First-principles data

[DFT-PBEsol] ordered InTe0.5Se0.5, nanosheet, uniaxially strained in-plane by +2%, normal to a shortest lattice vector, remaining dimensions unchanged (remark: doubtful): electron affinity = 4.28 eV
[LAK] GaS, sheet, +4.5% biaxial strain in its plane: electron affinity = 4.21 eV
[DFT-PBEsol] Mo2SeS3, sheet (remark: doubtful): electron affinity = 3.78 eV
[RPBE+D3] InSbSeTe2, nanosheet, at the lattice parameters of BiSbSeTe2 (remark: doubtful): electron affinity = 4.30 eV
[PBE+D4] InSe, sheet: electron affinity = 4.56 eV
[revPBE+D3(BJ)] In3GaSe3S, nanosheet, both in-plane lattice constants changed by -1.2%: electron affinity = 3.91 eV
[HSE06@PBE] BiCl3 (bismuth chloride), nanosheet, both in-plane lattice constants changed by +2.4%: electron affinity = 4.15 eV
[DFT (LDA)] BiSbSeTe2, nanosheet (remark: doubtful): electron affinity = 4.77 eV
[DFT (LDA)] TiSn2S6 (titanium tin sulfide), nanosheet, both in-plane lattice constants changed by +1.5%: electron affinity = 6.10 eV
[DFT-PBEsol] CaHI, nanosheet: electron affinity = 2.71 eV
[DFT-PBEsol] PtSSe, nanosheet, both in-plane lattice constants changed by +3%: electron affinity = 4.57 eV
[DFT-PBEsol] WS2 (tungsten sulfide), nanosheet: electron affinity = 3.78 eV
[HSE06@PBE] MoSeTe, nanosheet, both in-plane lattice constants changed by +3% (remark: doubtful): electron affinity = 4.10 eV
[rev-vdW-DF2] AlN (aluminum nitride), nanosheet, both in-plane lattice constants changed by +1.6%: electron affinity = 2.84 eV
[DFT-PBE] InS (indium sulfide), nanosheet: electron affinity = 4.71 eV
[HSE06@PBE] Sn3Se4S2, sheet, -2% uniaxial strain in its plane, at right angles to a shortest lattice vector: electron affinity = 5.03 eV